{"compound": "WMo2O6", "space_group": "P-31m", "method": "DFT-HSE06", "calculated band gap [eV]": 1.20}
{"compound": "ScAl5N5", "space_group": "P3m1", "method": "DFT-r2SCAN", "density [g/cm³]": 3.31, "energy above competing phases [meV/atom]": 62, "cohesive energy [eV/atom]": 5.71, "states at Fermi level [per eV per atom]": 0.09}
{"compound": "monoclinic terbium scandium sulfide Tb2Sc3S7", "space_group": "C2/m", "method": "DFT-r2SCAN", "lowest plasma frequency of any direction [eV]": 0.78, "highest plasma frequency of any direction [eV]": 3.21, "root-mean-square Fermi velocity [10⁵ m/s]": 5.36, "resistivity times mean free path [10⁻¹⁶ Ω m²]": 61.4, "resistivity times mean free path, along the best axis [10⁻¹⁶ Ω m²]": 26.9, "resistivity times mean free path, along the worst axis [10⁻¹⁶ Ω m²]": 409.2}
{"compound": "Cd2HfNbO6", "space_group": "R3", "method": "DFT-HSE06", "net magnetic moment [μB per atom]": 0.00}
{"compound": "monoclinic zirconium tantalum nitride Zr4TaN7", "space_group": "C2", "method": "HSEsol", "formation energy [eV per atom]": -1.66}
{"compound": "orthorhombic gallium aluminum nitride GaAlN2", "space_group": "Pna21", "method": "HISS", "calculated band gap by HISS [eV]": 5.32, "calculated excess of the least direct gap over the band gap by HISS [eV]": 0.00}
{"compound": "tetragonal MgK2GeS4", "space_group": "I-42m", "system": "temperature: 300", "method": "Boltzmann equation in PET-MAD, on a structure that the potential relaxed and DFT didn't", "share of the lattice thermal conductivity that is tunnelling between modes at 300 K by the Boltzmann equation in a learned potential [%]": 8.06, "share of the heat-carrying phonons' scattering that is by four-phonon collisions at 300 K by the Boltzmann equation in a learned potential [%]": 16.3, "free path beyond which half of the heat is carried at 300 K by the Boltzmann equation in a learned potential [nm]": 7.4, "lattice thermal conductivity along a at 300 K by the Boltzmann equation in a learned potential [W/(m K)]": 1.25, "lattice thermal conductivity along b at 300 K by the Boltzmann equation in a learned potential [W/(m K)]": 1.25, "lattice thermal conductivity along c at 300 K by the Boltzmann equation in a learned potential [W/(m K)]": 3.33}
{"compound": "monoclinic TmHO", "space_group": "P21/c", "method": "DFT-r2SCAN", "lattice thermal conductivity in its best direction at 300 K by the Boltzmann equation in r2SCAN [W/(m K)]": 29.42}